Computed values

BaGeO2S [P4/mmm]; MACE-MPA-0 (machine-learned potential); ΔH$_{f}$: -1.54 eV per atom
W4VN5 [I4/m]; LDA (remark: doubtful: it includes the strain energy of another functional's geometry); ΔH$_{f}$: -0.71 eV per atom
CuAg [Pm-3m]; optB88-vdW; ΔH$_{f}$: 0.12 eV per atom
Ni$_{3}$Pd$_{3}$Sn$_{2}$ [Pmm2]; r²SCAN (remark: doubtful: it includes the strain energy of another functional's geometry); ΔH$_{f}$: -0.26 eV per atom
TiTaGe2 [Cmmm]; PW91 (remark: doubtful: it includes the strain energy of another functional's geometry); ΔH$_{f}$: -0.26 eV per atom
MnFePtPd5 [Pmmm]; PBE; ΔH$_{f}$: -0.21 eV per atom
ScVC$_{2}$ [R-3m]; r2SCAN+rVV10 (remark: doubtful: it includes the strain energy of another functional's geometry); ΔH$_{f}$: -0.63 eV per atom
NiCuSi$_{2}$ [Pmn2$_{1}$]; PET-OMat-S (machine-learned potential); ΔH$_{f}$: -0.16 eV per atom
YInN$_{2}$ [P4/nmm]; PBEsol (remark: doubtful: it includes the strain energy of another functional's geometry); ΔH$_{f}$: -0.85 eV per atom
LiMgF$_{3}$ [Pm-3m]; LDA; ΔH$_{f}$: -3.02 eV per atom
LaZn$_{3}$Si$_{2}$ [P6/mmm], started as P63/m; r²SCAN; ΔH$_{f}$: -0.17 eV per atom
CaZnNI [R3m]; r2SCAN+SOC (remark: doubtful: it includes the strain energy of another functional's geometry); ΔH$_{f}$: -0.71 eV per atom
LaRu$_{3}$Sn$_{2}$ [P6/mmm]; PBE; ΔH$_{f}$: -0.15 eV per atom
ordered Ti$_{0.5}$Zr$_{0.5}$C [P4/nmm]; PBE (remark: doubtful: it includes the strain energy of another functional's geometry); ΔH$_{f}$: -0.84 eV per atom
Ba$_{2}$TiNbO$_{6}$ [P4/mmm]; r²SCAN (remark: doubtful: it includes the strain energy of another functional's geometry); ΔH$_{f}$: -3.32 eV per atom
Nb$_{2}$TiVO$_{8}$ [Pmmm]; PBE; ΔH$_{f}$: -2.64 eV per atom